First-principles data

When the P63mc phase of AlN incorporating 1.3×10²¹ Y atoms per cm³ in place of 2.78% of its Al atoms (periodic array of neutral dopants, at the undoped r2SCAN lattice, no spin-orbit coupling) is calculated with HSE06 on r2SCAN geometries (remark: not checked against measurements), the number of free carriers per dopant in the host's bands is 0.00 and the calculated band gap of the undoped host is 5.582 eV.